Simulation summary

| Compound | Space group | Method | Remark | Result |
|---|---|---|---|---|
| FeNi₂TeO₆ | R3 | PBE | not the ground state | cell volume per atom 11.0 Å³ per atom |
| CdSnZnO₃ | P4mm | LDA | - | DOS near EF (about ±0.4 eV) 0.139 states/eV per atom |